Computed values

Within PBEsol, AlN (wurtzite), Y content 50% of cation sites (stress-free, Al24Y24N48 SQS supercell, one configuration, monodomain) (remark: not checked against measurements) is found to have a piezoelectric constant e33 of 2.77 C/m², a piezoelectric constant e31 of -0.75 C/m², a piezoelectric constant e15 of -0.28 C/m² and a piezoelectric constant e31,f of a clamped film of -2.70 C/m².
Within RPBE, the Rh vacancy on Si-terminated B20 RhSi(111) (ideal cut, lowest-energy termination) (remark: not checked against measurements; this ideal face wouldn't be stable in equilibrium) is found to have an effective formation energy (against the bulk, stoichiometric crystal at 300 °C) of 1.54 eV.
a monolayer of NbOCl2 isostructural with NbOI2 (non-polar counterpart constrained to the polar unit cell, with +1% strain applied biaxially) was studied in HSE06 on r²SCAN+rVV10 geometries (remark: not checked against measurements), where its energy relative to the polar form equals 147.62 meV per 8-atom cell.
the gas-phase reaction RuOF3 → RuF3 + O was studied in a collision-limit estimate on ωB97M(2)//PBE0-D3(BJ) with Lindemann falloff (remark: not checked against measurements), where its log10 of an upper bound on the rate constant in s⁻¹ (300 °C, in 100 Pa of N2) equals -22.2.